We ran DFT (r2SCAN) on Mg$_{4}$TaPd$_{5}$ in P4/mmm, no. 123 and found that its imaginary part of the dielectric constant due to interband transitions at 3 eV is 8.0 and its imaginary part of the dielectric constant due to interband transitions at 5 eV is 6.1.
We ran DFT (r2SCAN) on SrPdAl$_{3}$ in Pnma, no. 62 and found that its imaginary part of the dielectric constant due to interband transitions at 3 eV is 13 and its imaginary part of the dielectric constant due to interband transitions at 5 eV is 5.3.
We ran DFT (r2SCAN) on SrCaAuGa in Amm2, no. 38 and found that its imaginary part of the dielectric constant due to interband transitions at 3 eV is 4.9 and its imaginary part of the dielectric constant due to interband transitions at 5 eV is 5.1.
We ran DFT (r2SCAN) on Ca2Pd2As in Immm and found that its imaginary part of the dielectric constant due to interband transitions at 3 eV is 7.8 and its imaginary part of the dielectric constant due to interband transitions at 5 eV is 6.2.
We ran DFT (r2SCAN) on NbCoRhCu in F-43m and found that its imaginary part of the dielectric constant due to interband transitions at 3 eV is 26 and its imaginary part of the dielectric constant due to interband transitions at 5 eV is 9.7.
When Ca$_{4}$InGe in C2/c, no. 15 is calculated with DFT (r2SCAN), the imaginary part of the dielectric constant due to interband transitions at 3 eV is 6.3 and the imaginary part of the dielectric constant due to interband transitions at 5 eV is 5.1.
We ran DFT (r2SCAN) on LaPt$_{2}$Ge$_{3}$ in I4/mmm, no. 139 and found that its imaginary part of the dielectric constant due to interband transitions at 3 eV is 12 and its imaginary part of the dielectric constant due to interband transitions at 5 eV is 9.0.
We ran DFT (r2SCAN) on Pt4Cu4Au5 in I4/m and found that its imaginary part of the dielectric constant due to interband transitions at 0.5 eV is 105, its imaginary part of the dielectric constant due to interband transitions at 0.75 eV is 72, its imaginary part of the dielectric constant due to interband transitions at 1 eV is 45, its imaginary part of the dielectric constant due to interband transitions at 1.25 eV is 34, its imaginary part of the dielectric constant due to interband transitions at 1.5 eV is 28 and its imaginary part of the dielectric constant due to interband transitions at 2 eV is 18.
We ran DFT (r2SCAN) on Ag$_{4}$TeSe in Amm2, no. 38 and found that its imaginary part of the dielectric constant due to interband transitions at 3 eV is 7.9 and its imaginary part of the dielectric constant due to interband transitions at 5 eV is 11.
When CuAl in Cmcm, no. 63 is calculated with DFT (r2SCAN), the imaginary part of the dielectric constant due to interband transitions at 0.5 eV is 51, the imaginary part of the dielectric constant due to interband transitions at 0.75 eV is 31, the imaginary part of the dielectric constant due to interband transitions at 1 eV is 27, the imaginary part of the dielectric constant due to interband transitions at 1.25 eV is 22, the imaginary part of the dielectric constant due to interband transitions at 1.5 eV is 16 and the imaginary part of the dielectric constant due to interband transitions at 2 eV is 16.
When ScPSe in Pnma, no. 62 is calculated with DFT (r2SCAN), the imaginary part of the dielectric constant due to interband transitions at 3 eV is 18 and the imaginary part of the dielectric constant due to interband transitions at 5 eV is 13.
When Sc4Pd3Au2 in C2/m is calculated with DFT (r2SCAN), the imaginary part of the dielectric constant due to interband transitions at 3 eV is 11 and the imaginary part of the dielectric constant due to interband transitions at 5 eV is 9.7.
We ran DFT (r2SCAN) on LaCu$_{4}$As$_{3}$ in P4/mmm, no. 123 and found that its imaginary part of the dielectric constant due to interband transitions at 3 eV is 11 and its imaginary part of the dielectric constant due to interband transitions at 5 eV is 8.8.
We ran DFT (r2SCAN) on TiPd2Cu2 in C2/m and found that its imaginary part of the dielectric constant due to interband transitions at 3 eV is 23 and its imaginary part of the dielectric constant due to interband transitions at 5 eV is 6.1.
When YRh2IrGa4 in R-3m is calculated with DFT (r2SCAN), the imaginary part of the dielectric constant due to interband transitions at 3 eV is 12 and the imaginary part of the dielectric constant due to interband transitions at 5 eV is 7.1.
We ran r²SCAN+U on MnCr$_{2}$SbO$_{8}$ in Cmmm, no. 65 and found that its imaginary part of the dielectric constant due to interband transitions at 3 eV is 3.2 and its imaginary part of the dielectric constant due to interband transitions at 5 eV is 5.2.
When Pd8AlTe2 in C2/m is calculated with DFT (r2SCAN), the imaginary part of the dielectric constant due to interband transitions at 3 eV is 10 and the imaginary part of the dielectric constant due to interband transitions at 5 eV is 6.2.
When SrYIr$_{4}$ in F-43m, no. 216 is calculated with DFT (r2SCAN), the imaginary part of the dielectric constant due to interband transitions at 3 eV is 10 and the imaginary part of the dielectric constant due to interband transitions at 5 eV is 5.9.
When Nb$_{15}$Mo in Cmmm, no. 65 is calculated with DFT (r2SCAN), the imaginary part of the dielectric constant due to interband transitions at 0.5 eV is 55, the imaginary part of the dielectric constant due to interband transitions at 0.75 eV is 16, the imaginary part of the dielectric constant due to interband transitions at 1 eV is 11, the imaginary part of the dielectric constant due to interband transitions at 1.25 eV is 13, the imaginary part of the dielectric constant due to interband transitions at 1.5 eV is 16 and the imaginary part of the dielectric constant due to interband transitions at 2 eV is 20.
We ran DFT (r2SCAN) on La2CoAgIn in P4/mmm and found that its imaginary part of the dielectric constant due to interband transitions at 3 eV is 10 and its imaginary part of the dielectric constant due to interband transitions at 5 eV is 6.2.
When Y$_{2}$TiPt$_{3}$Ge$_{4}$ in P-4m2, no. 115 is calculated with DFT (r2SCAN), the imaginary part of the dielectric constant due to interband transitions at 3 eV is 12 and the imaginary part of the dielectric constant due to interband transitions at 5 eV is 8.5.
When ScPdAu in I4mm, no. 107 is calculated with DFT (r2SCAN), the imaginary part of the dielectric constant due to interband transitions at 0.5 eV is 19, the imaginary part of the dielectric constant due to interband transitions at 0.75 eV is 29, the imaginary part of the dielectric constant due to interband transitions at 1 eV is 29, the imaginary part of the dielectric constant due to interband transitions at 1.25 eV is 25, the imaginary part of the dielectric constant due to interband transitions at 1.5 eV is 12 and the imaginary part of the dielectric constant due to interband transitions at 2 eV is 5.3.
When Co$_{3}$Ru in P-6m2, no. 187 is calculated with DFT (r2SCAN), the imaginary part of the dielectric constant due to interband transitions at 0.5 eV is 116, the imaginary part of the dielectric constant due to interband transitions at 0.75 eV is 109, the imaginary part of the dielectric constant due to interband transitions at 1 eV is 63, the imaginary part of the dielectric constant due to interband transitions at 1.25 eV is 48, the imaginary part of the dielectric constant due to interband transitions at 1.5 eV is 59 and the imaginary part of the dielectric constant due to interband transitions at 2 eV is 40.
We ran DFT (r2SCAN) on Sc2MgPt4Ga in P4/mmm and found that its imaginary part of the dielectric constant due to interband transitions at 0.5 eV is 52, its imaginary part of the dielectric constant due to interband transitions at 0.75 eV is 46, its imaginary part of the dielectric constant due to interband transitions at 1 eV is 24, its imaginary part of the dielectric constant due to interband transitions at 1.25 eV is 25, its imaginary part of the dielectric constant due to interband transitions at 1.5 eV is 19 and its imaginary part of the dielectric constant due to interband transitions at 2 eV is 12.
We ran DFT (r2SCAN) on Ta6WAl in Pm-3 and found that its imaginary part of the dielectric constant due to interband transitions at 3 eV is 18 and its imaginary part of the dielectric constant due to interband transitions at 5 eV is 11.
We ran DFT (r2SCAN) on Ca3Ir2Si3 in Cmcm and found that its imaginary part of the dielectric constant due to interband transitions at 0.5 eV is 84, its imaginary part of the dielectric constant due to interband transitions at 0.75 eV is 45, its imaginary part of the dielectric constant due to interband transitions at 1 eV is 25, its imaginary part of the dielectric constant due to interband transitions at 1.25 eV is 15, its imaginary part of the dielectric constant due to interband transitions at 1.5 eV is 10 and its imaginary part of the dielectric constant due to interband transitions at 2 eV is 11.
We ran DFT (r2SCAN) on LaIrZn$_{2}$Al in Imm2, no. 44 and found that its imaginary part of the dielectric constant due to interband transitions at 0.5 eV is 75, its imaginary part of the dielectric constant due to interband transitions at 0.75 eV is 71, its imaginary part of the dielectric constant due to interband transitions at 1 eV is 54, its imaginary part of the dielectric constant due to interband transitions at 1.25 eV is 34, its imaginary part of the dielectric constant due to interband transitions at 1.5 eV is 23 and its imaginary part of the dielectric constant due to interband transitions at 2 eV is 13.
We ran DFT (r2SCAN) on Zr$_{2}$AgZn$_{2}$ in P4/mbm, no. 127 and found that its imaginary part of the dielectric constant due to interband transitions at 0.5 eV is 40, its imaginary part of the dielectric constant due to interband transitions at 0.75 eV is 39, its imaginary part of the dielectric constant due to interband transitions at 1 eV is 31, its imaginary part of the dielectric constant due to interband transitions at 1.25 eV is 27, its imaginary part of the dielectric constant due to interband transitions at 1.5 eV is 28 and its imaginary part of the dielectric constant due to interband transitions at 2 eV is 19.
When LaScSe2 in R-3m is calculated with DFT (r2SCAN), the imaginary part of the dielectric constant due to interband transitions at 3 eV is 1.5 and the imaginary part of the dielectric constant due to interband transitions at 5 eV is 8.2.
We ran DFT (r2SCAN) on ScPd2Cu in P4/mmm and found that its imaginary part of the dielectric constant due to interband transitions at 0.5 eV is 5.2, its imaginary part of the dielectric constant due to interband transitions at 0.75 eV is 15, its imaginary part of the dielectric constant due to interband transitions at 1 eV is 26, its imaginary part of the dielectric constant due to interband transitions at 1.25 eV is 36, its imaginary part of the dielectric constant due to interband transitions at 1.5 eV is 38 and its imaginary part of the dielectric constant due to interband transitions at 2 eV is 32.
When HfBe$_{2}$ in P6/mmm, no. 191 is calculated with DFT (r2SCAN), the imaginary part of the dielectric constant due to interband transitions at 3 eV is 6.4 and the imaginary part of the dielectric constant due to interband transitions at 5 eV is 8.2.
We ran DFT (r2SCAN) on TiNiPtAl in F-43m and found that its imaginary part of the dielectric constant due to interband transitions at 0.5 eV is 35, its imaginary part of the dielectric constant due to interband transitions at 0.75 eV is 52, its imaginary part of the dielectric constant due to interband transitions at 1 eV is 23, its imaginary part of the dielectric constant due to interband transitions at 1.25 eV is 15, its imaginary part of the dielectric constant due to interband transitions at 1.5 eV is 18 and its imaginary part of the dielectric constant due to interband transitions at 2 eV is 16.